Calculations on a neutral missing palladium atom in hexagonal CaPd$_{2}$Sn intermetallic [P6$_{3}$/mmc, no. 194] (supercell size: 32 atoms, reference: pure elements) with PET-OMat-S (machine-learned potential) yield a formation energy E$_{f}$ of 1.18 eV.
Calculations on a neutral missing tantalum atom (site 2 of 7) in orthorhombic ordered Ta$_{0.8125}$Nb$_{0.1875}$ [Amm2, no. 38] (Nb-rich environment, 32 atoms per supercell) with GGA-PBEsol yield a formation energy E$_{f}$ of 2.98 eV.
With HSE, we obtain for a neutral missing oxygen atom (4-fold site) in monoclinic lithium ruthenium bismuth oxide (LiRuBi$_{2}$O$_{6}$) [P2$_{1}$/c, no. 14] (supercell size: 40 atoms, reference: pure elements) (remark: not the ground state; doubtful: it includes the strain energy of another functional's geometry) a formation energy E$_{f}$ of 2.42 eV.
With HSE, we obtain for a neutral O vacancy (5-fold site) in Sr2HfPtO6 [C2/m] (30-atom cell, from the pure elements) a formation energy E$_{f}$ of 2.83 eV.
Calculations on a neutral Sn-on-S antisite (next to 1 Cd and 5 Pb) in Pb6CdSnS8 [P2/m] (32-atom cell, from the pure elements) with r2SCAN+SOC (remark: doubtful: it includes the strain energy of another functional's geometry) yield a formation energy E$_{f}$ of 2.84 eV.
Calculations on a neutral N interstitial in HfZr3V2N6 [P-1] (24-atom cell, from the pure elements) with GGA-PBEsol (remark: doubtful: it relaxed to a cell whose proportions differ from the given one's by over 8%) yield a formation energy E$_{f}$ of 3.84 eV.
Calculations on neutral interstitial oxygen in trigonal silver copper fluoride (AgCuF$_{6}$) [P312, no. 149] (supercell size: 24 atoms, reference: pure elements) with GGA-PBEsol yield a formation energy E$_{f}$ of 1.87 eV.
With HSE, we obtain for a neutral missing scandium atom in a sheet of Sc$_{2}$CF$_{2}$ (supercell size: 35 atoms, reference: pure elements) (remark: doubtful: it includes the strain energy of another functional's geometry) a formation energy E$_{f}$ of 7.96 eV.
With r²SCAN, we obtain for a neutral missing aluminum atom in Hf$_{3}$AlC$_{2}$ MAX phase (supercell size: 36 atoms, reference: pure elements) a formation energy E$_{f}$ of 3.02 eV.
Calculations on neutral antisite bismuth on the palladium sublattice (site 5 of 5) in tetragonal Pd$_{14}$AuBi intermetallic [P4/mmm, no. 123] (supercell size: 32 atoms, reference: pure elements) with PET-OMat-S (machine-learned potential) yield a formation energy E$_{f}$ of -0.69 eV.
Calculations on a neutral missing copper atom in monoclinic scandium copper silicide (Sc$_{3}$Cu$_{4}$Si$_{4}$) [C2/m, no. 12] (supercell size: 33 atoms, reference: pure elements) with r2SCAN+rVV10 yield a formation energy E$_{f}$ of 1.48 eV.
With GGA-PBEsol, we obtain for a neutral nitrogen interstitial in tetragonal La$_{3}$Si$_{2}$N$_{3}$O$_{4}$ [I-4m2, no. 119] (supercell size: 60 atoms, reference: pure elements) a formation energy E$_{f}$ of 2.55 eV.
With rev-vdW-DF2, we obtain for a neutral selenium interstitial in monoclinic lithium hydroselenide (LiHSe) [Cc, no. 9] (supercell size: 72 atoms, reference: pure elements) (remark: doubtful: it includes the strain energy of another functional's geometry) a formation energy E$_{f}$ of 0.89 eV.
With GGA-PBEsol, we obtain for neutral antisite cobalt on the manganese sublattice in rhombohedral calcium cobalt manganese oxide (Ca$_{3}$CoMnO$_{6}$) [R-3c, no. 167] (supercell size: 44 atoms, reference: pure elements) a formation energy E$_{f}$ of 2.06 eV.
With GGA-PBEsol, we obtain for a neutral missing platinum atom (site 2 of 4) in tetragonal calcium magnesium platinum phosphide (Ca$_{2}$MgPt$_{7}$P$_{3}$) [I-4m2, no. 119] (supercell size: 26 atoms, reference: pure elements) a formation energy E$_{f}$ of 1.73 eV.
Calculations on neutral antisite gallium on the arsenic sublattice in monoclinic Ga$_{4}$N$_{2}$PAs [Pm, no. 6] (supercell size: 32 atoms, reference: pure elements) with LDA (remark: doubtful: it includes the strain energy of another functional's geometry) yield a formation energy E$_{f}$ of 1.04 eV.